Simulation summary

- bare Ru(0001), reaction [C2H5O]* + Ru(tmm)(CO)3 → [C2H5O]Ru(tmm)(CO)2* + CO (Ru(tmm)(CO)3 = tricarbonyl(trimethylenemethane)ruthenium) at a full inhibitor layer of ethanol (bound by EtOH → C2H5O* + ½ H2; 5.7 per nm²), less one molecule per cell,, 1.57 nm² cell: optB88-vdW//r2SCAN+rVV10 (remark: not checked against measurements) reaction energy before product desorption, relative to the separated reactants -0.75 eV, reaction energy between isolated reactants and isolated products -0.40 eV